[r2SCAN on r2SCAN+rVV10 geometries] fluorinated monoclinic HfO2(-111) with a surface F density of 18.3 × 10¹⁴ cm⁻², surface Hf atom (bonded to 4 F and 4 O; 2.2 Å below the adsorbate-free surface's top heavy atom) beside intact adsorbed EtSH, at a coverage of 0.76/nm² (remark: the surface is metastable, as it has a lower form; a bond of the surface opens): Bader charge of Hf (ground state) = 2.73 e, Bader charge of Hf (with the core hole, counting its charge) = 2.92 e